DFT results

At the HSE06 (relaxed in HSE06) + transition-state theory with r²SCAN prefactors level, O-site vacancy in an amorphous InGaZnO4 model cooled at 3 K/ps (sample #3, 168 atoms) (remark: a learned potential made the glass; not checked against measurements) shows a log10 defect diffusivity (cm²/s), 100 °C, EF at conduction band minimum, trapping at q = 0 of -18.8, a log10 defect diffusivity (cm²/s), 200 °C, EF at conduction band minimum, trapping at q = 0 of -15.0, a log10 defect diffusivity (cm²/s), 300 °C, EF at conduction band minimum, trapping at q = 0 of -12.6 and a log10 defect diffusivity (cm²/s), 400 °C, EF at conduction band minimum, trapping at q = 0 of -11.0.